Simulation summary

Mo(110) surface with a 1/2 ML (2×1) oxygen overlayer in threefold sites, surface Mo atom (bonded to 2 O and 10 Mo, and to O of the adsorbate; 1.1 Å below the adsorbate-free surface's top heavy atom) beside intact adsorbed HCOOH, θ = 0.89 nm⁻² by PBEsol ΔSCF on r2SCAN+rVV10 geometries (remark: at best metastable, as a reacted form is lower) -> molybdenum 3d5/2 electron binding energy below the Fermi level after calibration against a single experimental peak 228.35 eV, Mo 3d5/2 CLS relative to the substrate component 0.45 eV